Calculations on Mo$_{2}$Re$_{2}$ZnAl (#8) with PBEsol yield a d$_{min}$(Zn–first shell) of 2.689 angstrom and a largest Zn–ligand distance in the first coordination shell of 3.162 angstrom.
With PBEsol, we obtain for ordered Mg$_{0.25}$Zn$_{0.75}$O (#8) a d$_{min}$(Zn–first shell) of 1.961 angstrom and a largest Zn–ligand distance in the first coordination shell of 1.990 angstrom.
With r2SCAN, we obtain for Pb$_{3}$Zn$_{2}$SeTe$_{4}$ (#12) a d$_{min}$(Zn–first shell) of 2.571 angstrom and a largest Zn–ligand distance in the first coordination shell of 2.713 angstrom.
Calculations on ordered Mg$_{0.5}$Zn$_{0.5}$O (#6) with PBE yield a d$_{min}$(Zn–first shell) of 1.999 angstrom and a largest Zn–ligand distance in the first coordination shell of 2.028 angstrom.
With LDA, we obtain for ordered Cd$_{0.5}$Zn$_{0.5}$WO$_{4}$ (#3) a d$_{min}$(Zn–first shell) of 2.032 angstrom and a largest Zn–ligand distance in the first coordination shell of 2.231 angstrom.
Calculations on ordered ZnGe$_{0.5}$Si$_{0.5}$N$_{2}$ (#7) with PBE yield a d$_{min}$(Zn–first shell) of 2.034 angstrom and a largest Zn–ligand distance in the first coordination shell of 2.110 angstrom.
With PBE, we obtain for ZnCdBi4O12 (Pm) a d$_{min}$(Zn–first shell) of 2.092 angstrom and a largest Zn–ligand distance in the first coordination shell of 2.238 angstrom.
Calculations on Ba1 O4 V1 Zn1 (I4mm) with LDA (remark: doubtful) yield a d$_{min}$(Zn–first shell) of 2.206 angstrom and a largest Zn–ligand distance in the first coordination shell of 2.206 angstrom.
Calculations on ordered Mg$_{0.5}$Zn$_{0.5}$S (#8) with r2SCAN yield a d$_{min}$(Zn–first shell) of 2.328 angstrom and a largest Zn–ligand distance in the first coordination shell of 2.354 angstrom.
With r2SCAN, we obtain for SnZnSeTe (Pm) a d$_{min}$(Zn–first shell) of 2.389 angstrom and a largest Zn–ligand distance in the first coordination shell of 2.582 angstrom.
Calculations on MgZn$_{5}$O$_{6}$ (#8) with PBEsol yield a d$_{min}$(Zn–first shell) of 1.969 angstrom and a largest Zn–ligand distance in the first coordination shell of 1.989 angstrom.
Calculations on MgCd2ZnTe4 (Cm) with PBE yield a d$_{min}$(Zn–first shell) of 2.682 angstrom and a largest Zn–ligand distance in the first coordination shell of 2.735 angstrom.
With PBE, we obtain for BaZnOSe (#6) a d$_{min}$(Zn–first shell) of 1.887 angstrom and a largest Zn–ligand distance in the first coordination shell of 2.038 angstrom.
With PBE, we obtain for S4 Ti1 Tl2 Zn1 (C2/m) a d$_{min}$(Zn–first shell) of 2.450 angstrom and a largest Zn–ligand distance in the first coordination shell of 2.450 angstrom.
Calculations on ordered Cd$_{0.5}$Zn$_{0.5}$S (#8) with PBEsol yield a d$_{min}$(Zn–first shell) of 2.308 angstrom and a largest Zn–ligand distance in the first coordination shell of 2.367 angstrom.
With LDA, we obtain for BeCd4Zn3Te8 (Pm) a d$_{min}$(Zn–first shell) of 2.576 angstrom and a largest Zn–ligand distance in the first coordination shell of 2.653 angstrom.
Calculations on zinc tantalate (ZnTa$_{2}$O$_{6}$) (#12) with PBEsol yield a d$_{min}$(Zn–first shell) of 1.947 angstrom and a largest Zn–ligand distance in the first coordination shell of 1.947 angstrom.
With PBE, we obtain for Hg$_{2}$ZnTe$_{3}$ (#5) a d$_{min}$(Zn–first shell) of 2.686 angstrom and a largest Zn–ligand distance in the first coordination shell of 2.765 angstrom.
Calculations on ordered Cd$_{0.5}$Zn$_{0.5}$PS$_{3}$ (#5) with PBE+D3(BJ) yield a d$_{min}$(Zn–first shell) of 2.552 angstrom and a largest Zn–ligand distance in the first coordination shell of 2.562 angstrom.